Calculations on cubic Ti in Im-3m with r2SCAN yield an electronic DOS in a window of about ±0.4 eV centered on the Fermi energy of 2.179 states/eV per atom. Calculations on the (010) surface of Sr2IrAuIn4 in Amm2 (6.7 Å film) with LDA (remark: doubtful: it includes the strain energy of another functional's geometry) yield a specific surface energy of 1.17 J m-2. Calculations on MgTiZn in P4/nmm with PET-MAD-S 1.6 (machine-learned potential) yield a Hill shear modulus of 36.55 GPa, a modulus of elasticity (Hill average) of 92.28 GPa, an elastic tensor component C11 of 94.76 GPa, an elastic tensor component C12 of 53.35 GPa, an elastic tensor component C13 of 51.34 GPa and an elastic tensor component C33 of 82.63 GPa. Calculations on I-site Cl (ClI) in a sheet of ordered AuBr0.5I0.5 (1-in-9 replacement) with r2SCAN (remark: doubtful) yield a CBM depth below vacuum of 2.89 eV. With PBEsol, we obtain for a neutral Cu vacancy (VCu) (next to 10 Cu and 2 Mo) in rhombohedral MoCu5 in R-3c (Cu-rich environment, 36 atoms per supercell) a formation energy E_f of 1.15 eV. With r2SCAN, we obtain for a neutral Au vacancy (VAu) (site 1 of 2) in triclinic Au4In10Bi in P-1 (30 atoms per supercell, pure elements as reference) a formation energy E_f of 1.18 eV. With Stillinger-Weber (force field), we obtain for Zn3Cd3S2SeTe3 in Cm a volume per atom of 27.0 Å³/atom. Calculations on a neutral Y vacancy (VY) (site 1 of 2) in trigonal Y3Sc2InN6 in P-3m1 (48 atoms per supercell, pure elements as reference) with PBEsol (remark: doubtful) yield a formation energy E_f of 8.99 eV. With HSE06, we obtain for the (110) face of cubic Ta2NbRu in Fm-3m (11.3 Å slab) an electronic DOS in a window of about ±0.2 eV centered on the Fermi energy of 0.621 states/eV per atom. With PBEsol, we obtain for Se-site Br (BrSe) (site 2 of 2) in rhombohedral Zn4SSeTe2 in R3m (1-in-6 replacement) an energy of substitution of 1.20 eV. Calculations on 15R-SiC with MS1 yield a calculated maximum gap around the Fermi energy of 2.381 eV and a calculated electronic gap between occupied and empty levels of 2.381 eV. As measured, it has a band gap of 3.0 eV (15R, indirect). Calculations on a neutral Se vacancy in W3MoS6Se2 in P-6m2 (36-atom cell, from the pure elements) with OFR2 (remark: doubtful: it includes the strain energy of another functional's geometry) yield a formation energy E_f of 2.67 eV.